DFT results

Calculations on Cd3HgSTe3 [No. 6] with DFT (PBEsol) yield a lowest Γ-point phonon frequency excluding acoustic modes (imaginary reported as negative) of 20.37 cm⁻¹.
With rVV10, we obtain for Bi3S3O2 [No. 139] (-3% uniaxial strain along [100]) (remark: without LO-TO splitting) a top zone-centre optical mode of 492 cm⁻¹.
Calculations on InGaSTe [No. 156] with r²SCAN+D3(BJ) yield a highest zone-center phonon frequency of the computed cell of 271.9 cm⁻¹.
With DFT (PBEsol), we obtain for Al4TiGeO10 [Amm2] a compression modulus of 198 GPa.
Calculations on GeZr2C3 [No. 156] with MACE-MPA-0 (machine-learned potential) yield a volume of 15.0 Å³/atom.
Calculations on AgNi2AlO4 [I-42m] with r2SCAN meta-GGA yield a volume of 11.6 Å³/atom.
Calculations on CuIn2SnBi [No. 156] with PET-OMat-S (machine-learned potential) (remark: without LO-TO splitting) yield a top zone-centre optical mode of 139 cm⁻¹.
Calculations on TiPd3Zn2 [No. 123] with r2SCAN meta-GGA yield a lattice parameter a of 2.875 Å, a unit-cell edge length c of 10.47 Å, a D_calc of 9.556 g/cm^3, a mean nearest-neighbor separation of 2.658 Å and an average distance between Ti and its 12 nearest neighbours of 2.800 Å.
Calculations on LaPt2AgSi2 [P-3m1] with MACE-MPA-0 (machine-learned potential) yield a compression modulus of 118 GPa.
With DFT (PBEsol), we obtain for Ti2PdNi3Al2 [No. 115] a N(E) within ~0.2 eV of EF of 0.831 states/eV per atom.
With HSE06 hybrid DFT, we obtain for MgRhNiIn [F-43m] a N(E) within ~0.2 eV of EF of 0.403 states/eV per atom and an average vF of 5.721 10⁵ m/s.
With GFN1-xTB (tight binding), we obtain for Ga4PAs2Sb [Amm2] a volume of 24.8 Å³/atom.
Calculations on ScInS3 [No. 11] with DD-RSH-CAM yield a calculated band-gap energy of 3.38 eV.
With r²SCAN+D3(BJ), we obtain for ZnBiI [No. 63] (-1.6% uniaxial strain along [001]) a calculated band-gap energy of 0.32 eV.
Calculations on Cd3AsBr2Cl [No. 6] with r2SCAN meta-GGA (remark: doubtful) yield a mean high-frequency relative permittivity of 4.445 and an orientationally averaged refractive index in the long-wavelength limit of 2.108.
Calculations on RbLiI2O6 [No. 6] with DFT (PBEsol) yield a S-wave velocity of the polycrystalline material of 1.880 km s⁻¹ and a Debye temperature from elastic constants of 232.5 K.